Calculations on Rb$_{2}$SeCl$_{6}$ (Fm-3m) with AFQMC on the volume (against r2SCAN+rVV10) yield an auxiliary-field quantum Monte Carlo correction to the volume of -2.0 %. Calculations on θ-Al$_{2}$O$_{3}$ with AFQMC on the volume (against r2SCAN) yield an auxiliary-field quantum Monte Carlo correction to the volume of 0.9 %. With AFQMC on the volume (against r2SCAN), we obtain for Zn$_{2}$TiGeN$_{4}$ (I-4) an auxiliary-field quantum Monte Carlo correction to the volume of 1.4 %.